Calculated properties

When Cs2OsO3 in P6_3/mmc, #194 is calculated with r²SCAN+rVV10, the Vzz(Os) is 7.78 ×10²¹ V/m², the quadrupole asymmetry parameter for osmium is 0.00, the magnitude of e²qQ/h at the Os site is 162 MHz and the highest pure quadrupole resonance frequency of osmium is 80.9 MHz.

We ran r²SCAN+rVV10 on Cs3AuS in Pnma, #62 and found that its Vzz(Au) is 3.72 ×10²¹ V/m², its quadrupole asymmetry parameter for gold is 0.68, its magnitude of e²qQ/h at the Au site is 49.2 MHz and its highest pure quadrupole resonance frequency of gold is 26.4 MHz.

We ran r²SCAN+rVV10 on Tl2CuHgCl5 in Cmc21 and found that its Vzz(Hg) is 7.10 ×10²¹ V/m², its quadrupole asymmetry parameter for mercury is 0.96, its magnitude of e²qQ/h at the Hg site is 66.4 MHz and its highest pure quadrupole resonance frequency of mercury is 38.0 MHz.

When Sc3PdPt2 in P-3m1, #164 is calculated with DFT (r2SCAN), the Vzz(Pt) is 0.20 ×10²¹ V/m² and the quadrupole asymmetry parameter for platinum is 0.00.

When BaPdPt2 in R-3m, #166 is calculated with DFT (r2SCAN), the Vzz(Pt) is -22.7 ×10²¹ V/m² and the quadrupole asymmetry parameter for platinum is 0.52.

We ran DFT (r2SCAN) on CmAuAl4Ge2 in R-3m and found that its Vzz(Au) is 6.59 ×10²¹ V/m², its quadrupole asymmetry parameter for gold is 0.00, its magnitude of e²qQ/h at the Au site is 87.2 MHz and its highest pure quadrupole resonance frequency of gold is 43.6 MHz.

When Ba8IrAg2 in C2/m, #12 is calculated with r²SCAN+rVV10, the Vzz(Ir) is -4.65 ×10²¹ V/m², the quadrupole asymmetry parameter for iridium is 0.61, the magnitude of e²qQ/h at the Ir site is 91.8 MHz and the highest pure quadrupole resonance frequency of iridium is 48.7 MHz.

When LaIrPdSn2 in P4/nmm, #129 is calculated with DFT (r2SCAN), the Vzz(Ir) is 0.24 ×10²¹ V/m² and the quadrupole asymmetry parameter for iridium is 0.00.

We ran DFT (r2SCAN) on ZrIrGe in Pnma, #62 and found that its Vzz(Ir) is -8.26 ×10²¹ V/m² and its quadrupole asymmetry parameter for iridium is 0.69.

When YbPtGe in Pnma, #62 is calculated with DFT (r2SCAN), the Vzz(Pt) is 20.0 ×10²¹ V/m² and the quadrupole asymmetry parameter for platinum is 0.18.

When ZnIrAsO6 in P-31c, #163 is calculated with DFT (r2SCAN), the Vzz(Ir) is 5.69 ×10²¹ V/m² and the quadrupole asymmetry parameter for iridium is 0.00.

We ran DFT (r2SCAN) on YRhPt2Si2 in P-3m1, #164 and found that its Vzz(Rh) is -0.55 ×10²¹ V/m², its Vzz(Pt) is 2.85 ×10²¹ V/m² and its quadrupole asymmetry parameter for platinum is 0.00.

When LiSr3OsO6 in R-3c, #167 is calculated with DFT (r2SCAN), the Vzz(Os) is -3.08 ×10²¹ V/m², the quadrupole asymmetry parameter for osmium is 0.00, the magnitude of e²qQ/h at the Os site is 64.0 MHz and the highest pure quadrupole resonance frequency of osmium is 32.0 MHz.

We ran DFT (r2SCAN) on Y4Ir2Ga in R-3m, #166 and found that its Vzz(Ir) is -0.75 ×10²¹ V/m², its quadrupole asymmetry parameter for iridium is 0.00, its magnitude of e²qQ/h at the Ir site is 14.9 MHz and its highest pure quadrupole resonance frequency of iridium is 7.44 MHz.

We ran DFT (r2SCAN) on Sr6Ir(CN2)2N3 in P2_12_12, #18 and found that its Vzz(Ir) is -65.9 ×10²¹ V/m², its quadrupole asymmetry parameter for iridium is 0.12, its magnitude of e²qQ/h at the Ir site is 1301 MHz, its highest pure quadrupole resonance frequency of iridium is 652 MHz and its Vzz(C) is -4.41 ×10²¹ V/m².

When Ba4TiIrO8 in Cmmm, #65 is calculated with DFT (r2SCAN), the Vzz(Ir) is -29.2 ×10²¹ V/m² and the quadrupole asymmetry parameter for iridium is 0.84.

When Sc3Au2Al3 in P-62m, #189 is calculated with DFT (r2SCAN), the Vzz(Au) is 15.7 ×10²¹ V/m² and the quadrupole asymmetry parameter for gold is 0.00.

We ran DFT (r2SCAN) on Ca2AuZn2As3 in P6_3/mmc, #194 and found that its Vzz(Au) is 48.2 ×10²¹ V/m², its quadrupole asymmetry parameter for gold is 0.00, its magnitude of e²qQ/h at the Au site is 637 MHz and its highest pure quadrupole resonance frequency of gold is 319 MHz.

When Mg4AuSn3 in P4/mmm, #123 is calculated with DFT (r2SCAN), the Vzz(Au) is 7.67 ×10²¹ V/m², the quadrupole asymmetry parameter for gold is 0.00, the magnitude of e²qQ/h at the Au site is 101 MHz and the highest pure quadrupole resonance frequency of gold is 50.7 MHz.

We ran DFT (r2SCAN) on PtCuZn2 in I4/mmm and found that its Vzz(Pt) is 1.82 ×10²¹ V/m² and its quadrupole asymmetry parameter for platinum is 0.00.

We ran DFT (r2SCAN) on MnPd2Au in P4/mmm, #123 and found that its Vzz(Au) is -8.54 ×10²¹ V/m², its quadrupole asymmetry parameter for gold is 0.00, its magnitude of e²qQ/h at the Au site is 113 MHz and its highest pure quadrupole resonance frequency of gold is 56.5 MHz.

When Fe5Pd6Au in Immm, #71 is calculated with DFT (r2SCAN), the Vzz(Au) is 5.79 ×10²¹ V/m², the quadrupole asymmetry parameter for gold is 0.77, the magnitude of e²qQ/h at the Au site is 76.6 MHz and the highest pure quadrupole resonance frequency of gold is 41.9 MHz.

When Sr6PdPt in Amm2, #38 is calculated with r²SCAN+rVV10, the Vzz(Pt) is -11.7 ×10²¹ V/m² and the quadrupole asymmetry parameter for platinum is 0.88.

We ran DFT (r2SCAN) on SrIr2Zn2 in I4/mmm, #139 and found that its Vzz(Ir) is 10.3 ×10²¹ V/m² and its quadrupole asymmetry parameter for iridium is 0.00.